Simulation summary

Crystal	Space group	Functional	Remark	Result
Cr4Al	I4/m, tetragonal	PBEsol+SOC	-	density of states within about 0.2 eV of the Fermi energy 0.641 states/eV per atom
Ba2Bi2O2Te3	C2/m, monoclinic	DFT-PBEsol	without LO-TO splitting	highest Γ-point phonon frequency 481 1/cm